Calculated properties

Task: estimate the HSE06 + one-dimensional multiphonon theory result for a strontium-on-zirconium substitution in monoclinic zirconia (#14) (spin state with total moment 0 μB for defect charge 0 and 1 μB for defect charge -1, metastable form of the defect at charge 0) (remark: one charge is never the lowest (negative U); the carrier changes its orbital on the way; the host also self-traps holes; other routes probably dominate; such values missed their lab check badly, and real capture can be far faster).
Answer: hole capture cross section by direct multiphonon emission at 300 K for the defect in charge state -1 3.5e-18 cm², hole capture cross section by direct multiphonon emission at 150 K for the defect in charge state -1 1e-19 cm², hole capture cross section by direct multiphonon emission at 450 K for the defect in charge state -1 2.1e-17 cm², Cp (300 K, direct multiphonon capture, defect charge q = -1 before capture) 2.2e-11 cm³/s and apparent activation energy Eσ for hole capture at charge -1, from the cross-section near 300 K 0.13 eV